Q: What does r2SCAN give for Sr2Cu4InGa3 (P-4m2)?
A: The occupation n_3d per Cu atom is 9.7, the occupied Cu 3d band center relative to the Fermi level is -3.15 eV, the occupation n_5s per In atom is 1.3, the occupied In 5s band center relative to the Fermi level is -5.54 eV, the occupation n_5p per In atom is 2.5 and the occupied In 5p band center relative to the Fermi level is -2.66 eV.

Task: estimate the r2SCAN result for Y₁₂Ni₅Sn intermetallic (Immm) (remark: metallic, and in good metals electrons carry most of the heat).
Answer: bulk/shear modulus ratio 2.23, P-wave velocity VP 4.16 km s⁻¹, transverse sound velocity 2.20 km s⁻¹, vm 2.46 km s⁻¹, Debye temp. 251 K and minimum lattice thermal conductivity 0.56 W m-1 K-1

Task: estimate the HSE06 result for SiAs₂ (C2/m).
Answer: calculated direct gap Eg^dir 1.37 eV and calculated band-gap energy (incl. SOC) 0.88 eV

Q: What does r2SCAN+rVV10 give for the lithium barium technetium chloride Li₂BaTcCl₈ (P1̄)?
A: The DOS effective mass md* of the conduction band is 13 mₑ, the conduction band effective density of states Nc at 300 K is 1.2e+21 cm^-3, the energy offset of the next same-spin conduction band is 0.02 eV, the mh is 4.3 mₑ, the density-of-states mass md* for holes is 5.1 mₑ and the valence-band effective DOS at 300 K is 2.9e+20 cm^-3.